DFT results

PET-OMat-S (machine-learned potential) predicts that Sr4Br3ClI4 (P1) (remark: doubtful: it includes the strain energy of another functional's geometry) has a formation energy referenced to the C2/m phases of SrBrI and SrClI of 3.467 meV atom⁻¹.